Compound; Space group; System; Theory; Calculated VBM–CBM gap [eV]; experimental value
alpha-GeTe; R3m; +1% axial strain along [1-100] at fixed cross-section; DFT-HSE06; 0.71; unstrained GeTe (R3m): optical gap 0.5 eV